Computed values

compound; case; functional; remark; NQCC C_Q for ¹⁷O [MHz]; asymmetry parameter of the nuclear quadrupole interaction
amorphous InGaZnO4 (cooled at 3 K/ps); "O atom (bonded to 1 Ga and 3 Zn; 3.68 Å from the defect) at an O vacancy holding two H (charge 0; as two H on metals; the missing O was bonded to 2 In and 1 Zn; nearest metals In at 2.0 Å, In at 2.1 Å, Zn at 2.2 Å, Ga at 2.9 Å and Zn at 3.3 Å)"; r²SCAN; "such values missed their lab check; a learned potential made the glass; the sign means little, as η is near 1"; 3.14; 0.97